Calculated properties

compound	space group	case	theory	remark	result
SiC	P6₃mc, no. 186	substitutional Cl on the C site at the C-core 30° Shockley partial in the basal plane, 4H polytype, Burgers vector 1/3⟨1-100⟩, line along ⟨11-20⟩, glide plane (0001), core structure: glide set, with its core atoms paired along the line, one defect per 12.3 Å of line	r2SCAN	this method missed its lab check in Si	binding energy to the dislocation (positive if they attract, Fermi level at mid-gap, charge +1 at the core and +3 in the bulk) 3.97 eV; binding energy to the dislocation (positive if they attract, charge +2) 3.32 eV; binding energy to the dislocation (positive if they attract, charge +1) 4.53 eV
C on Ga's site with added H near the interface of Al2O3 on GaN(0001)	-	5.9 Å into the GaN from interface 1, the Ga face, (0001), of GaN against Al2O3	HSE06	one site in one model; the passivant doesn't stay bonded at the defect; not checked against measurements	passivation reaction energy (negative if exothermic) exchanging atoms with H2 molecules (Fermi level at mid-gap of GaN) -0.77 eV
clean Al(110) surface after addition of 1.1 F/nm²	-	recoil ejection of F from the surface, kick along the outward normal to the F atom, which has 1 F-Al bond to the surface and is outermost, 0.90 nm² cell at 0 K, one trajectory after a recoil of 6.581 eV	r2SCAN molecular dynamics	the fragment may still share charge with the slab where its flight was stopped	kinetic energy of the F along the normal (at 74.97 fs) 1.11 eV
ordered Hf₀.₅Zr₀.₅O₂	Pc, no. 7	hafnium-site silver (AgHf), polar orthorhombic phase, Hf and Zr in alternate (001) planes, charge 0, spin 1/2, about C1 symmetry, nucleus: Zr with 7 O at 2.09 to 2.26 Å, 2.09 Å from the atom with the most spin	DD-PBE0 on HSE06 geometries	-	net spin on the atom (in its Voronoi cell) -0.005 electrons
low quartz (SiO₂)	-	hafnium–aluminum complex (HfSi–AlSi), charge 0, C1 symmetry, local vibrational mode: the only one, mostly of atoms other than the defect's Al, in a phonon gap	RPBE at r2SCAN's lattice	its lab check passed, but had no case like this	harmonic wavenumber 968 cm-1
O_i close to the Si(111)–SiO₂ boundary	-	2.5 Å into the Si from interface 2, bonded to 2 Si at charge 0, Fermi level at the VBM of Si, against O2 molecules	HSE06	one site in one model; not checked against measurements	formation energy (charge 0) -2.79 eV
wurtzite ZnO	P63mc	Ga on Zn's site next to a vacancy of O, net spin 0 μB at charge +3 and 1 μB at charge +2, in a metastable form at charge +3	HSE06 + one-dimensional multiphonon theory	one charge is never the lowest (negative U); the pair isn't bound at some charges; from an extrapolated curve; near or past the s-wave limit, so it only shows fast capture; such values missed their lab check badly, and real capture can be far faster	direct multiphonon capture cross-section at 300 K (electron capture at charge +3) 1.2e-11 cm²; direct multiphonon capture cross-section at 150 K (electron capture at charge +3) 2e-11 cm²; direct multiphonon capture cross-section at 450 K (electron capture at charge +3) 8.5e-12 cm²; direct multiphonon capture coefficient at 300 K (electron capture at charge +3) 0.00029 cm³/s; activation energy of the capture cross-section near 300 K (electron capture at charge +3) -0.02 eV
bare tetragonal SrTiO3(001), TiO2-ended	-	ordered monolayer of the alcohol C10H5F17O (R-OH → RO* + H*, R = 1H,1H,2H,2H-perfluorodecyl, H* on a surface anion), 2.2 molecules per nm², 2 per cell	r2SCAN+rVV10 on rev-vdW-DF2 geometries	not checked against measurements	reaction energy per molecule (from the uncoated surface and the gas, negative if favourable) -2.45 eV
initially bare α-Al₂O₃(11̄02) slab carrying 12.3 adsorbed HF per nm²	-	1.22 nm² cell	r2SCAN+rVV10	a rebuilt layer, which a real surface needn't reach	mean Bader charge before the modification (lifted surface O bonded to 2 H of the added atoms) -1.70 e; mean Bader charge after the modification (lifted surface O bonded to 2 H of the added atoms) -1.19 e
hexagonal BN	-	carbon–carbon complex (CN–CN), at the measured lattice, charge +1, spin 1/2, about C2v symmetry, nucleus: N with 3 B at 1.42 to 1.46 Å, 2.56 Å from the atom with the most spin	r2SCAN on HSE06 geometries	in a test radical the isotropic part was over 25% off the all-electron value	isotropic ¹⁴N hyperfine coupling a 7.45 MHz; axial ¹⁴N hyperfine coupling b (A∥ = a + 2b) 6.48 MHz
ferroelectric orthorhombic HfO₂	-	silicon–fluorine complex (SiHf–FO), charge +1, at a 3-fold site of O, C1 symmetry, local vibrational mode: the highest of 3	HSE06 at r2SCAN's lattice	its lab check passed, but had no case like this	harmonic wavenumber 987 cm-1
OsAl	Pm3̄m, no. 221	ruthenium diffusion via vacancies, on Al's site, paired with a vacancy of Al	PBEsol on r2SCAN geometries	the same calculation in r2SCAN missed its lab check; an upper bound	activation energy of diffusion at a fixed vacancy concentration 3.68 eV
Fe adatom on Au(100)	-	-	PBEsol	the same calculation in r2SCAN+rVV10 missed its lab check on barriers	hopping diffusion barrier in the easiest direction 1.176 eV; barrier for exchange with a surface atom 0.291 eV
Si-I	-	tellurium–sulfur complex (TeSi–SSi), in its lowest form at each charge	DD-r2SCAN	-	transition level above valence band (+2/+1) 0.71 eV; pressure coefficient of the transition level's height above the valence band (+2/+1) -8 meV/GPa; pressure coefficient of the transition level's depth below the conduction band (+2/+1) -9 meV/GPa
wurtzite AlN	P63mc	Ca on Al's site next to a vacancy of N, net spin 1 μB at charge -1 and 0 μB at charge -2	DD-r2SCAN	a lower electronic state was found; such values missed their lab check	vertical photoionization energy (electron release from charge -2) 1.56 eV; vertical emission energy if radiative (hole capture at charge -2) 5.09 eV; vertical photoionization energy (hole release from charge -1) 6.60 eV
ZrSiO₄	I4₁/amd, no. 141	vacancy–vacancy complex (VO–VO), charge -1, spin 1/2, about C2 symmetry, nucleus: O with 1 Si at 1.63 Å and 2 Zr at 2.14 to 2.27 Å, 4.03 Å from the atom with the most spin, mean of 2 alike	r2SCAN on HSE06 geometries	this charge is never the stable one; the sign means little, as η is near 1	quadrupole coupling eQVzz/h of ¹⁷O -2.51 MHz
F_O defect in amorphous InGaZnO₄ with a low mass density of 4.75 g cm⁻³	-	at an O site originally bonded to Ga at 1.84 Å, Ga at 2.02 Å, In at 2.25 Å, Zn at 2.35 Å	HISS	a learned potential made the glass; not checked against measurements; one site in one model	Fermi level, counted upwards from the conduction band minimum, at which the ion takes two electrons and parts into a neutral O vacancy and a distant ion (charge +1) 0.30 eV
Zr diffusion along the Σ9 (221)[1-10] symmetric tilt grain boundary in fcc Cu	-	-	PBEsol	the same calculation in r2SCAN missed its lab check; may depend on the cell's width	migration barrier of the pair of substitutional Zr and a vacancy on Cu sites (along [11-4]) 1.88 eV; migration barrier of the Zr interstitial or interstitialcy (along [1-10]) 0.60 eV
cleavage of CHNH₂* into CHNH* and H* on Al/Cu-terminated η2-CuAl(001) (setting with b shortest and a longest)	-	-	r2SCAN+rVV10//rev-vdW-DF2	not checked against measurements	reaction energy (each species adsorbed separately) -0.17 eV
hexagonal La₂O₃	-	hydrogen–silicon complex (Hᵢ–Si_La), charge -2, C1 symmetry, local vibrational mode: the 5th highest of 5, mainly a stretch of O-Si	r2SCAN	its lab check passed, but had no case like this; the structure may be metastable in r2SCAN	isotope shift of the harmonic wavenumber (³⁰Si in place of ²⁸Si at the defect's Si) -8.3 cm-1; isotope shift of the harmonic wavenumber (¹⁸O in place of ¹⁶O at an O 1.72 Å from the defect's Si) -20.5 cm-1
zincblende AlAs	F4̄3m, no. 216	carbon interstitial (Cᵢ), in the lowest form on its migration path	PBEsol	a rival form or path lies close; not checked against measurements	lowest principal value of the elastic dipole (positive if it expands the crystal) (charge -2, Fermi level at the valence band top) -7.4 eV; middle principal value of the elastic dipole (positive if it expands the crystal) (charge -2, Fermi level at the valence band top) -4.8 eV; highest principal value of the elastic dipole (positive if it expands the crystal) (charge -2, Fermi level at the valence band top) 12.8 eV
MoS₂ monolayer with S partially exchanged for F (1.4 × 10¹⁴ cm⁻²)	-	recoil ejection of Mo from the surface, kick along the outward normal to the Mo atom, which has 5 Mo-S and 1 Mo-F bonds to the surface and lies 1.58 Å below the highest atom, 1.40 nm² cell at 0 K, one trajectory after a recoil of 17.59 eV	r2SCAN molecular dynamics	-	gain in potential energy (at 9.12 fs) 3.29 eV; gain in potential energy (at 20.53 fs) 6.04 eV; gain in potential energy (at 34.86 fs) 6.77 eV; gain in potential energy (at 47.66 fs) 9.28 eV; gain in potential energy (at 63.47 fs) 10.47 eV; gain in potential energy (at 77.3 fs) 10.18 eV
bare RuAl(110) surface	-	ordered monolayer of the phosphonic acid C7H9O3P (R-PO(OH)2 → RPO3H* + ½ H2, R = benzyl), 3.19 molecules per nm², 2 per cell	r2SCAN+rVV10 on rev-vdW-DF2 geometries	not checked against measurements; r2SCAN+rVV10's magnetism here may be an artefact	reaction energy per molecule (from the uncoated surface and the gas, negative if favourable) -2.50 eV; work function of the uncoated surface 4.82 eV
NiCl₂(101̄4) slab	-	reaction Ni(NH2)* + Cl* + NH3(g) → Ni(NH2)2* + HCl(g) at a top Ni atom (originally bonded to 5 Cl), 1.44 nm² cell	rev-vdW-DF2//r2SCAN+rVV10	not checked against measurements; its electronic state is in doubt	reaction energy of the ligand's uptake 0.78 eV